According to r2SCAN+rVV10, a surface Cu atom (bonded to H and 8 Cu, and to Si of the adsorbate; 0.1 Å above the adsorbate-free surface's top heavy atom) beside reacted SiH2I2 (split into SiH2 (on Cu) and 2 × I (on Cu)) on bare Cu(100) surface (adsorbate coverage of 0.99 per nm²) (remark: other products may be lower) has a bond distance R(Cu–H) of 1.64 Å, a minimum Cu–Cu bond length of 2.47 Å, a maximum bond distance r_max(Cu–Cu) of 2.65 Å and a copper–silicon bond distance to the adsorbate of 2.32 Å.